Simulation summary

formula; symmetry; case; method; remark; formation energy [eV]
W3Mo2N5; P-6m2; neutral O interstitial, 40-atom cell, from the pure elements; GGA-PBE; doubtful: it includes the strain energy of another functional's geometry; 1.23
TiNiSi4; R-3m; neutral Ni-on-Si antisite (10-fold site), 24-atom cell, from the pure elements; MACE-MPA-0 (machine-learned potential); -; -0.22
WMo3N4; P-6m2; neutral Mo vacancy (site 2 of 2), 32-atom cell, from the pure elements; GGA-PBEsol; -; 0.12
HfZrGe2O8; I-4m2; Zr_Ge^{×} (site 2 of 2), 36 atoms per supercell, pure elements as reference; GGA-PBE; doubtful: it includes the strain energy of another functional's geometry; -2.92
TiSn3S8; R-3m; v_Sn^{×}, 24 atoms per supercell, pure elements as reference; BLYP; doubtful: it includes the strain energy of another functional's geometry; 1.37
MoB4; Immm; neutral H interstitial, 40-atom cell, B-rich; r²SCAN; -; 1.48
MoAs; P6_3/mmc; N_i^{×}, molybdenum-rich, 32 atoms/cell; GGA-PBEsol; doubtful; 1.71
C49 HfSi2; -; v_Si^{×} (next to 6 Hf and 2 Si), hafnium-rich, 30 atoms/cell; PET-OMat-S (machine-learned potential); -; 0.02
SnGeSe4; P2/m; Se_Ge^{×}, biaxially strained by +1.5% in the (100) plane ({0001} in hexagonal notation), cell of 24 atoms, elemental reference states; rev-vdW-DF2; doubtful: it includes the strain energy of another functional's geometry; 0.72
Zr2TiPtSi4; Pm; neutral Ti-on-Zr antisite (site 2 of 2), 32-atom cell, from the pure elements; GGA-PBE; -; 0.40
Cs4Au6S5; P31m; v_Cs^{×} (13-fold site), 30 atoms per supercell, pure elements as reference; GGA-PBEsol; -; 3.34
PbCl2; Fm-3m; Cu_i^{×}, chlorine-rich, 24 atoms/cell; r²SCAN; -; 2.39